First-principles data

According to r²SCAN, Sr2BiRhO6 [C2/m] has a calculated direct band gap with SOC of 0.29 eV. According to r2SCAN+rVV10, HgGe2I4 [R-3m, rhombohedral] has a calculated direct band gap with SOC of 1.93 eV. At the r2SCAN+rVV10 level, the sodium indium tin chloride NaInSnCl4 [P2_1/m, monoclinic] shows a calculated direct band gap with SOC of 2.96 eV. At the r2SCAN+rVV10 level, SrLaAgTe2Se [Cmcm, orthorhombic] shows a calculated direct band gap with SOC of 1.54 eV. According to r²SCAN, CaPb2As2O6 [C2/m, monoclinic] has a calculated direct band gap with SOC of 2.10 eV. According to r2SCAN+rVV10, WO2F2 [Pmc21] has a calculated direct band gap with SOC of 3.70 eV. At the r2SCAN+rVV10 level, the potassium mercury gold sulfide KHgAuS2 [P2/c, monoclinic] shows a calculated direct band gap with SOC of 2.17 eV. According to r2SCAN+rVV10, the thallium strontium thorium chloride Tl2SrThCl8 [Pmmm, orthorhombic] has a calculated direct band gap with SOC of 3.29 eV. According to r2SCAN+rVV10, the thallium strontium selenide Tl2SrSe2 [R-3m, rhombohedral] has a calculated direct band gap with SOC of 1.40 eV. At the r²SCAN level, Ba2LaSbO6 [C2/m] shows a calculated direct band gap with SOC of 4.83 eV. At the r²SCAN level, BaZnSbF7 [P21/c] shows a calculated direct band gap with SOC of 4.94 eV. At the r2SCAN+rVV10 level, Sr5Te4Se [I4/mmm] shows a calculated direct band gap with SOC of 1.88 eV.